compound; system; functional; remark; mixing enthalpy ΔH_mix with respect to InS and GaS in the same 2D structure [meV per atom]
InGa5S6; two-dimensional (2D) nanosheet; PBEsol; doubtful: the cell and its end members may not have kept one structure; 9.110
InGaS2; sheet; MS2; doubtful: the cell and its end members may not have kept one structure; 12.71
InGa3S4; sheet; MS2; doubtful: the cell and its end members may not have kept one structure; 16.55
In3GaS4; sheet; MACE-MPA-0+D3(BJ) (machine-learned potential); doubtful: the cell and its end members may not have kept one structure; 16.51